Calculated properties

## beta-Ga2O3 [C2/m], Fe on Ga's site, charge 0, spin 5/2, on the Ga site with 6 O at a mean 2.00 Å, about Cs symmetry, nucleus: Ga with 4 O at 1.83 to 1.86 Å, 3.34 Å from the atom with the most spin, mean of 2 alike
HSE06 results
⁶⁹Ga quadrupolar coupling constant C_Q: 15.9 MHz
EFG asymmetry parameter η: 0.76
Voronoi spin population of the atom: 0.005 electrons
local s-channel spin population (PAW-sphere projection): 0.001 electrons
site-projected net spin of p character (PAW sphere): 0.003 electrons
d-projected spin magnetization within the atom's PAW sphere: 0.002 electrons

## a-SiO2 with a surface OH coverage of 4.1 per nm², diethylzinc adsorbed on a full inhibitor layer of (dimethylamino)trimethylsilane (bound by SiMe3(NMe2) + H* → SiC3H9* + C2H7N; 2.8 per nm²), less one molecule per cell,, lateral cell area: 1.45 nm²
optB88-vdW//r2SCAN+rVV10 results
remark: not checked against measurements; one patch of a glass that a learned potential made; the slab has a lower form
non-dissociative adsorption energy (negative if bound): -0.90 eV

## O vacancy decorated with NH near the interface of amorphous HfO2 on amorphous InGa3Zn2O8, 0.2 Å into the a-HfO2 from interface 1
HSE06 results
remark: one site in one model; one charge is only metastable; the glass itself may hold the carrier; the passivant doesn't stay bonded at the defect; includes a wider rearrangement of the stack; this method missed its lab check
+3/+2 CTL referenced to the VBM of amorphous InGa3Zn2O8: 2.90 eV
+2/+1 CTL referenced to the VBM of amorphous InGa3Zn2O8: 3.29 eV

## [Zr(O2)(OH)3(H2O)]⁻ anion in water, roughly trigonal prismatic, singlet, ligand bound by 2 O; ligand, in any protonation state: peroxide
ωB97M-V/SMD//B3LYP-D4 with 12 explicit outer waters results
net IAO charge on the outer-sphere waters: -0.37 e

## bare CoSi2(111), ending in a Si-Co-Si trilayer, Cl atom (bonded to In, and to Si of the surface; one of 2 alike) of intact adsorbed InCl3, coverage 0.91 per nm²
r2SCAN on r2SCAN+rVV10 geometries results
remark: at best metastable, as a reacted form is lower
Cl Bader charge (ground state): -0.70 e
Bader charge of Cl with the core hole (hole charge included): -0.07 e
adsorbate Bader electron gain in the core-hole state (overstates charge transfer): 0.48

## gas-phase dissociative electron attachment e⁻ + (SiMeCl2)2 → CH3SiCl2SiCl2CH2⁻ + H, parent molecule: 1,1,2,2-tetrachloro-1,2-dimethyldisilane
CCSD(T)//ωB97X-D3(BJ) results
remark: not checked against measurements
minimum energy thermochemically required for the reaction at 0 K: 2.01 eV

## diamond-cubic germanium, substitutional copper atom (Cu_Ge), energetically preferred configuration in each charge state
DD-r2SCAN results
remark: the spin is unsure
charge-state -1 relaxation volume, Fermi level pinned to the valence band edge: -4.3 Å^3
relaxation volume (charge state -1, electron reservoir at the CBM): -12.1 Å^3
minimum dE_f/dε over defect orientations for biaxial tensile strain in the (001) plane, q = -1, E_F at the VBM: -96 meV/%
biaxial strain coefficient of the defect formation energy ((001) plane, tensile positive), highest value over all orientations, charge state -1, Fermi energy at the valence-band edge: 87 meV/%
lowest slope of formation energy vs. tensile strain among defect orientations, uniaxial stress along [110], charge -1, Fermi level at the valence band maximum: -47 meV/%
max. dE_f/dε over orientations (uniaxial stress ∥ [110], tensile ε > 0, q = -1, E_F = E_VBM): 43 meV/%

## β-Si3N4(0001) with 6.0 NH2 and 6.0 NH per nm², reaction N-InMe2* + NH3 → N-InMe(NH2)* + CH4 (co-reactant's ligand exchange; following N-H* + InMe3 → N-InMe2* + CH4; the grafted In is bonded to one N and two NH2 of the surface), 1.50 nm² cell
ωB97M-V//r2SCAN+rVV10 results
remark: not checked against measurements
adsorption energy before reaction (negative if bound): -0.38 eV
ΔE_rxn from the separated reactants to the separated products: -0.51 eV
energy of the separated products relative to the separated reactants, at the best site found: -0.62 eV
energy of the adsorbed products relative to the separated reactants, before desorption: -0.69 eV
desorption energy E_des (gaseous product): 0.18 eV

## gaseous BCl(OH)⁻, singlet, in loosely held pieces, anion of: chloro(hydroxo)boron
ωB97X-D3(BJ) results
ω_harm (mode 1 of 6, numbered by increasing wavenumber): 70 1/cm
ω_harm (mode 2 of 6, numbered by increasing wavenumber): 312 1/cm
ω_harm (mode 3 of 6, numbered by increasing wavenumber): 961 1/cm
ω_harm (mode 4 of 6, numbered by increasing wavenumber): 984 1/cm
ω_harm (mode 5 of 6, numbered by increasing wavenumber): 1428 1/cm
ω_harm (mode 6 of 6, numbered by increasing wavenumber): 1699 1/cm

## monoclinic HfO2 [P21/c], C on Hf's site, in the growth that favours it most, with chemical potentials relative to the elements of -1.89 eV for C and -9.21 eV for Hf
r2SCAN with HSE06 band edges results
remark: not checked against measurements
formation energy E_f of the defect with charge +4 for a Fermi level at the top of the valence band: 1.63 eV
formation energy E_f of the defect with charge +3 for a Fermi level at the top of the valence band: 0.92 eV
formation energy E_f of the defect with charge 0 for a Fermi level at the top of the valence band: 2.19 eV
formation energy E_f of the defect with charge -1 for a Fermi level at the top of the valence band: 6.44 eV
formation energy E_f of the defect with charge -2 for a Fermi level at the top of the valence band: 10.49 eV
formation energy E_f of the defect with charge -3 for a Fermi level at the top of the valence band: 15.34 eV

## monoclinic (P21/c) HfO2 with Ce on 6.25% of the cation sites, clamped to the polar phase's (111) plane at 0% biaxial strain, in its own lowest orientation, one quasi-random Hf30Ce2O64 cell
HSE06 on r2SCAN+rVV10 geometries results
remark: not checked against measurements; the monoclinic phase is strongly distorted
energy above the polar Pca2_1 film: 11.1 meV per formula unit

## (10-10)-oriented GaN with an otherwise clean surface and −3.0% in-plane biaxial strain, reaction CH3* + H* → CH4(g) (recombinative desorption) at two bonded surface atoms (Ga-CH3 and N-H), 1.24 nm² slab cell
HSE06-D3(BJ)//r2SCAN+rVV10 results
remark: r2SCAN+rVV10 missed its lab check on barriers
reaction barrier: 2.52 eV
backward barrier from the adsorbed products: 1.00 eV

## amorphous Al2O3 with 7.2 OH per nm², reaction O-H* + SiHCl3 → O-SiHCl2* + HCl, 1.11 nm² cell
ωB97M-V//r2SCAN+rVV10 results
remark: not checked against measurements; one patch of a glass that a learned potential made; other bonds change too; the slab has a lower form
final-state energy with products adsorbed, relative to reactants at infinite separation: -1.51 eV
ΔE_rxn (separated reactants → separated products): -1.07 eV
desorption energy E_des of the gas-phase product: 0.44 eV

## O2 substituting for Se in freestanding monolayer 2H-WSe2
r2SCAN+rVV10 results
remark: not checked against measurements
formation energy of the neutral defect relative to gas-phase O2 and solid Se: -2.18 eV

## reaction TeOF4⁺(g) → TeF4(g) + O⁺(g)
ωB97M-V//ωB97X-D3(BJ) results
remark: not checked against measurements
energy change on dissociation at 0 K: 3.53 eV

## TiCl2 [R3m]
RPBE//rev-vdW-DF2 results
remark: not checked against measurements
formation free energy at 200 °C including harmonic vibrational contributions, with solid Ti and Cl2 gas at 1 bar as reference states: -1.083 eV/atom
formation free energy at 300 °C including harmonic vibrational contributions, with solid Ti and Cl2 gas at 1 bar as reference states: -1.022 eV/atom
formation free energy at 400 °C including harmonic vibrational contributions, with solid Ti and Cl2 gas at 1 bar as reference states: -0.963 eV/atom

## amorphous In2O3, O atom (bonded to 4 In at 2.14 to 2.27 Å), defect-free, quenched sample 2
r2SCAN with semicore states results
remark: such values missed their lab check; a learned potential made the glass
¹⁷O NMR quadrupolar coupling parameter C_Q: -2.20 MHz

## gas-phase electron-impact dissociative ionization e + MnI(CO)2 → MnI(CO)⁺ + CO + 2e
B2GP-PLYP-D3(BJ)//ωB97X-D3(BJ) results
remark: not checked against measurements; spin-contaminated
minimum energy thermochemically required for the reaction at 0 K: 7.46 eV

## aqueous C8H24O4Si4 (SMILES C[Si]1(C)O[Si](C)(C)O[Si:1](C)(C)[O:2][Si](C)(C)O1, between its mapped atoms), before any attack
ωB97M-V/SMD//B3LYP-D4 results
Wiberg bond order between the central Si and the leaving O: 0.72
net atomic charge of the silicon centre from intrinsic atomic orbitals: 1.72 e
charge of the departing O atom in the intrinsic atomic orbital basis: -1.00 e
HOMO energy level (E_HOMO): -10.013 eV
energy of the lowest unoccupied molecular orbital (which may be diffuse): 0.887 eV

## hydrogen-terminated silicon (111) surface (one H per topmost atom) after replacing 7.8 hydrogen atoms per square nanometer with chlorine, recoil ejection of Cl from the surface, primary knock-on atom Cl in the topmost position, 1 Cl–Si bond to the slab, directed along the normal toward vacuum, 1.15 nm² cell, 0 K
r2SCAN+rVV10 on r2SCAN geometries results
remark: the same calculation in r2SCAN missed its lab check on differences between elements' cohesive energies
frozen-geometry removal energy E_rem of neutral Cl: 4.17 eV

## first transition state in the aqueous cleavage of the Si-O bond of Si((CH2)3NH2)(OH)2-OSiH3 (a cluster model of a low-k film or a silane's monolayer) by F⁻, 3 further explicit waters, etchant at 1 mol/L, associative path; at this point: Si-F forms
ωB97M-V/SMD//B3LYP-D4 results
Wiberg bond order between the central Si and the leaving O: 0.59
net atomic charge of the silicon centre from intrinsic atomic orbitals: 1.78 e
charge of the departing O atom in the intrinsic atomic orbital basis: -1.04 e
WBI(Si–F, forming): 0.25

## MgCl2 (10-14) surface, reaction Mg* + 2 Cl* + NH3(g) → Mg vacancy + MgCl2(NH3)(g) at a top Mg atom (originally bonded to 5 Cl), lateral cell area of 1.56 nm²
RPBE//r2SCAN+rVV10 results
remark: not checked against measurements
energy of the overall reaction per atom removed: 0.94 eV

## ZnTe, boron replacing zinc
r2SCAN+rVV10 results
net atomic charge of B from Bader analysis, defect charge state +1: 0.11 e
net atomic charge of B from Bader analysis, defect charge state -1: -0.09 e

## non-crystalline In-Ga oxide of metal composition In:Ga = 3:1, O atom (bonded to 2 In and 1 Ga at 2.03 to 2.08 Å), quenched sample no. 4, free of defects
r²SCAN results
remark: such values missed their lab check; a learned potential made the glass
¹⁷O NMR quadrupolar coupling parameter C_Q: 5.22 MHz
EFG asymmetry parameter η: 0.63